SevenNet-0 (machine-learned potential) predicts that BiTlSTe (R3m) has an average volume per atom of 32.3 Å³/atom. r²SCAN gives AgCo<sub>4</sub>WNb<sub>2</sub> (Pmmm) (uniaxial strain ε = -1.5% along [100]) an average volume per atom of 13.4 Å³/atom. PBEsol+U gives NaScTe2 (R-3m) an average volume per atom of 28.1 Å³/atom. PBEsol gives RhIrSi<sub>2</sub> (P2<sub>1</sub>/m) (+1% (010) biaxial strain) an average volume per atom of 13.9 Å³/atom.